Relaxed structures from a DFT study of an ordered monolayer of the phosphonic acid C4H11O3P (R-PO(OH)2 → RPO3* + H2, R = butyl) on bare Cu(111)

They can include metastable forms, forms that only their symmetry keeps from distorting, and reference structures, such as a clean host or a free molecule. Many lattices were held, and may come from another functional. Learned potentials proposed many of the starting structures, and made any amorphous part.

A slab (8 C, 28 Cu, 18 H, 6 O and 2 P atoms), relaxed in rev-vdW-DF2 with the first 14 atoms held:
62
Lattice="-6.2938 6.5407 0 -3.7763 -2.1802 0 0 0 36" pbc="T T F"
Cu -3.776 -0.727 1
Cu -1.259 -0.727 1
Cu -5.035 1.453 1
Cu -2.518 1.453 1
Cu -8.811 3.634 1
Cu -6.294 3.634 1
Cu -3.776 3.634 1
Cu -2.518 -1.453 3.055
Cu -6.294 0.727 3.055
Cu -3.776 0.727 3.055
Cu -1.259 0.727 3.055
Cu -7.553 2.907 3.055
Cu -5.035 2.907 3.055
Cu -6.294 5.087 3.055
Cu -6.297 2.18 5.147
Cu -3.769 2.201 5.122
Cu -5.023 4.355 5.143
Cu -3.765 -2.172 5.206
Cu -5.018 0.024 5.155
Cu -2.512 0.025 5.188
Cu -7.546 4.366 5.158
Cu -4.937 1.539 7.174
Cu -2.507 1.533 7.195
Cu -8.802 3.573 7.217
Cu -6.305 3.65 7.168
Cu -3.821 -0.715 7.253
Cu -1.31 -0.73 7.255
O -5.93 2.37 8.674
O -3.355 2.329 8.766
O -4.572 4.659 8.927
O -4.259 -0.505 9.169
O -8.147 5.46 9.19
P -7.119 1.589 9.282
Cu -6.339 5.069 9.45
P -3.128 -0.942 10.13
H -2.223 1.112 10.827
O -9.674 4.298 10.887
C -6.894 1.544 11.068
H -5.959 0.971 11.196
C -2.858 0.372 11.338
H -6.12 3.573 11.263
H -3.846 0.844 11.487
H -3.921 3.1 11.492
C -6.804 2.883 11.804
H -7.79 3.378 11.817
H -1.266 -0.502 12.497
C -2.261 -0.067 12.676
H -2.891 -0.858 13.121
H -5.29 -0.285 13.18
H -5.268 2.223 13.179
C -6.275 2.682 13.229
H -5.624 4.746 13.529
C -2.134 1.108 13.647
H -6.912 1.943 13.748
H -3.131 1.562 13.806
C -6.217 3.971 14.044
H -7.227 4.38 14.2
H -0.511 0.318 14.873
C -1.528 0.724 14.996
H -5.768 3.798 15.036
H -2.135 -0.047 15.499
H -5.241 -0.587 15.67
